First-principles data

ordered SrMg0.5Zn1.5Sn2 (P-4m2) by r²SCAN -> resistivity times mean free path along worst axis 166 ×10⁻¹⁶ Ω m²
Rh9Nb2Sc (P4/mmm) by r²SCAN -> resistivity times mean free path along worst axis 11.8 ×10⁻¹⁶ Ω m²
Pd12NiMn3 (P4/mmm) by r²SCAN -> resistivity times mean free path along worst axis 11.3 ×10⁻¹⁶ Ω m², spin polarisation of current 50 %
RuNi4Mo (C2/m) by r²SCAN -> resistivity times mean free path along worst axis 11.4 ×10⁻¹⁶ Ω m², spin polarisation of current 5 %
Pt2Zr2Mg (P4/mbm) by r²SCAN -> resistivity times mean free path along worst axis 20.8 ×10⁻¹⁶ Ω m²
Ir2MoTi3 (Cmmm) by r²SCAN -> resistivity times mean free path along worst axis 29.8 ×10⁻¹⁶ Ω m²
BiAg5S5 (C2/m) by r²SCAN -> resistivity times mean free path along worst axis 45.8 ×10⁻¹⁶ Ω m²
Ca4YTe5 (I4/mmm) by r2SCAN+rVV10 -> resistivity times mean free path along worst axis 340 ×10⁻¹⁶ Ω m²
Ca4Zn3Ga (R-3m) by r²SCAN -> resistivity times mean free path along worst axis 11.4 ×10⁻¹⁶ Ω m²
EuAg4Sb2 (R-3m) by r²SCAN -> resistivity times mean free path along worst axis 37.8 ×10⁻¹⁶ Ω m², spin polarisation of current 16 %
Pd5Sc4Ca (P4/mmm) by r²SCAN -> resistivity times mean free path along worst axis 19.7 ×10⁻¹⁶ Ω m²
Au3Ca8As2 (Cmmm) by r²SCAN -> resistivity times mean free path along worst axis 76.5 ×10⁻¹⁶ Ω m²
CaSc2Cu3 (P4/mmm) by r²SCAN -> resistivity times mean free path along worst axis 24.1 ×10⁻¹⁶ Ω m²
Mg2CaSr2 (P4/mbm) by r²SCAN -> resistivity times mean free path along worst axis 17.9 ×10⁻¹⁶ Ω m²
AuY3N (Cmcm) by r²SCAN -> resistivity times mean free path along worst axis 128 ×10⁻¹⁶ Ω m², spin polarisation of current 9 %
Sc (P63/mmc) by r²SCAN -> resistivity times mean free path along worst axis 28.0 ×10⁻¹⁶ Ω m²
La5GeTe4 (I4/m) by r2SCAN+rVV10 -> resistivity times mean free path along worst axis 22.2 ×10⁻¹⁶ Ω m²
Ti10Ge3Sb3 (P-62m) by r²SCAN -> resistivity times mean free path along worst axis 41.2 ×10⁻¹⁶ Ω m², spin polarisation of current -12 %
Ga5Co (I4/mcm) by r²SCAN -> resistivity times mean free path along worst axis 28.8 ×10⁻¹⁶ Ω m²
Ga3Ag3Sr (P2_1/m) by r²SCAN -> resistivity times mean free path along worst axis 26.3 ×10⁻¹⁶ Ω m²
Rh5Sc4Ca (P4/mmm) by r²SCAN -> resistivity times mean free path along worst axis 19.4 ×10⁻¹⁶ Ω m²
Pd5ScTe (P4/mmm) by r²SCAN -> resistivity times mean free path along worst axis 38.6 ×10⁻¹⁶ Ω m²
BaLaMg2Rh (P4/mmm) by r²SCAN -> resistivity times mean free path along worst axis 19.9 ×10⁻¹⁶ Ω m²
Sr4RhCu3 (Pmm2) by r²SCAN -> resistivity times mean free path along worst axis 38.6 ×10⁻¹⁶ Ω m²